DFT results

| Crystal | Symmetry | System | Functional | Remark | Result |
|---|---|---|---|---|---|
| clean Ir(111) | - | intact adsorbed SF4, coverage 0.98 × 10¹⁴ cm⁻² | r2SCAN on r2SCAN+rVV10 geometries | at best metastable, as a reacted form is lower | adsorbate-modified work function 5.54 eV |
| the gas-phase reaction Pt(MeCp)Me3 + NH3 → PtMe3(NH2) + MeCpH | - | - | transition-state theory on r2SCAN-D4//PBE0-D3(BJ) | not checked against measurements; the saddle lies below the separated products; the barrier from the reactants' complex may be much higher | common logarithm of the pseudo-unimolecular rate constant in s⁻¹ at 200 °C with the co-reactant at 100 Pa -8.9; common logarithm of the pseudo-unimolecular rate constant in s⁻¹ at 300 °C with the co-reactant at 100 Pa -7.0; common logarithm of the pseudo-unimolecular rate constant in s⁻¹ at 400 °C with the co-reactant at 100 Pa -5.7 |
| amorphous SiBCN (hydrogen content 8 at.%, cell composition Si₂₈B₂₄N₅₄C₈H₁₀) | - | reaction Si-N + HF → Si-F + H-N of one molecule with one Si-N bond, one typical bond, r = 1.78 Å, θ(Si–N–Si) = 111°/122° to it, nearest neighbors of attacked Si: 4 N, of leaving N: 3 Si | rev-vdW-DF2 on r2SCAN+rVV10 geometries | not checked against measurements; the glass is a bond-switching model; this glass's gap and easiest reactions may be those of defects | encounter complex energy relative to the infinitely separated molecule and glass -0.38 eV |
| nitrogen incorporated in place of oxygen in the amorphous In₂O₃ network | - | - | HISS | a learned potential made the glass; not checked against measurements, and a related check on crystals missed; the sites that gave a value needn't be typical | site-to-site standard deviation of the oxygen vacancy filling energy (from ½N₂, charge 0 → -1, EF at the conduction band minimum) 0.42 eV; site-to-site standard deviation of the oxygen vacancy filling energy (from ½N₂, charge +2 → -1, EF at the conduction band minimum) 0.82 eV |
| ordered Hf₀.₅Zr₀.₅O₂ | No. 7 | La-for-Hf substitution, polar orthorhombic phase, Hf and Zr in alternate (001) planes, charge +2, spin 3/2, about C1 symmetry, nucleus: Hf with 7 O at 2.01 to 2.20 Å, 2.19 Å from the atom with the most spin | r2SCAN on HSE06 geometries | a lower, rearranged state exists; the defect's images may have set the spin's place | spin-up minus spin-down electron count in the atom's Voronoi cell -0.021 electrons |
| fully passivated Si(100)-2×1 with one NH₂ on each dimer atom along one side of the row and one H on each along the other | - | band of the rock of NH2 bonded to Si (4 modes per cell) at the reacting site before the step N-H* + HfCl4 → N-HfCl3* + HCl, 1.2 nm² supercell | r2SCAN+rVV10 | - | intensity-weighted band centre (harmonic) 869 cm⁻¹; harmonic vibrational frequency upon H-to-D isotopic substitution 654 cm⁻¹ |
| gaseous Fe(C2H4)(CO)4 | - | name: tetracarbonyl(ethylene)iron | B2GP-PLYP-D3(BJ)//ωB97X-D3(BJ) | not checked against measurements; spin-contaminated | VDE of the anion (dissociated into weakly bound fragments) 2.55 eV |
| a-InGaZnO₄ cooled at a rate of 270 × 10¹² K/s | - | O atom (bonded to 1 In and 2 Ga at 1.87 to 2.23 Å), undefected host, quenched structure no. 1 | r2SCAN with semicore states | such values missed their lab check; a learned potential made the glass | ¹⁷O QCC (C_Q) 3.73 MHz |